Calculated properties

MnAgAu4Al2 (#166) by r2SCAN -> maximum sphere-projected spin moment 4.04 μB
Li2PuI6 (#162) by r2SCAN+rVV10 -> maximum sphere-projected spin moment 4.33 μB
CsFeF4 (#51) by r2SCAN+U -> maximum sphere-projected spin moment 4.02 μB, E(best non-AM order) − E(best AM order) -53 meV per magnetic atom
Ti5Co4Rh (#123) by r2SCAN -> maximum sphere-projected spin moment 1.49 μB
TlAgUSe3 (#63) by r2SCAN+rVV10 -> maximum sphere-projected spin moment 2.01 μB, E(best non-AM order) − E(best AM order) -24 meV per magnetic atom
Ce2HfTiN5 (#36) by r2SCAN -> maximum sphere-projected spin moment 0.45 μB, E(best non-AM order) − E(best AM order) -0.7 meV per magnetic atom
FeSc2SnO6 (#1) by r2SCAN+U -> maximum sphere-projected spin moment 3.42 μB
CuCrSnS4 (#74) by r2SCAN -> maximum sphere-projected spin moment 2.76 μB, E(best non-AM order) − E(best AM order) -25 meV per magnetic atom
ScTi5In6 (#71) by r2SCAN -> maximum sphere-projected spin moment 1.23 μB
Rb2RuCl5F (#107) by r2SCAN+rVV10 -> maximum sphere-projected spin moment 1.11 μB
Ba2Fe2Si2C (#12) by r2SCAN -> maximum sphere-projected spin moment 1.61 μB
NbMnFeGe (#216) by r2SCAN -> maximum sphere-projected spin moment 2.51 μB